DFT results

Q: What does r²SCAN give for the neutral v_Au defect in Sr2CaAu2 (P4/mbm) (40-atom cell, from the pure elements)?
A: The formation energy E_f is 1.80 eV.

Task: estimate the rMS-RPBEl result for Ti2CoNi3Al10 (Amm2) (remark: doubtful: it includes the strain energy of another functional's geometry).
Answer: mixing energy relative to TiNi2Al5 and TiCo2Al5 in the I4/mmm structure 1.611 meV atom⁻¹

Q: What does HSE give for the neutral v_Th defect in BaThP2O8 (C2/c) (48-atom cell)?
A: The theoretical maximum gap around the Fermi energy is 5.588 eV, the theoretical gap between the highest occupied and lowest unoccupied levels is 0.981 eV, the total magnetic moment per cell is 4 μ_B and the max. atomic spin moment ms is 0.583 μ_B.

Q: What does GGA-PBEsol give for a (001)-oriented CaCoF4 surface (I41/a) (10.9 Å film)?
A: The total magnetic moment per atom is 0.50 μB per atom.